{"formula": "monoclinic ZrO2", "sg": "P21/c", "case": "Se on O's site, charge +3, spin 1/2, on the O site with 3 Zr at a mean 2.09 Å, about C1 symmetry, nucleus: Zr with 7 O at 2.03 to 2.30 Å and 1 Se at 3.54 Å, 3.54 Å from the atom with the most spin", "xc": "r²SCAN on HSE06 geometries", "remark": "this charge is never the stable one; the isotropic part is numerically unsure by about 3 MHz; the isotropic part lacks core polarization; in a test radical the isotropic part was over 25% off the all-electron value", "⁹¹Zr isotropic hyperfine coupling constant [MHz]": -4.72}